DFT results

Crystal & Space group & System & Theory & Remark & Energy of formation [eV] \\
\hline
Rb2PdI6 & No. 87 & neutral I vacancy (5-fold site), supercell size: 36 atoms, reference: pure elements & vdW-DF-cx & doubtful: it includes the strain energy of another functional's geometry & 1.51 \\
In5GaP2Sb4 & No. 8 & neutral Cu in an interstitial position, supercell size: 24 atoms, reference: pure elements & vdW-DF3-opt2 & doubtful: it includes the strain energy of another functional's geometry & 1.28 \\
Y3TaPd12 & No. 123 & neutral Pd vacancy (site 2 of 5), supercell size: 32 atoms, reference: pure elements & MACE-MPA-0 (machine-learned potential) & - & 2.21 \\
ScPt2Zn2Ga2 & No. 166 & neutral Ga-on-Pt antisite defect, supercell size: 28 atoms, reference: pure elements & r²SCAN & - & 1.37 \\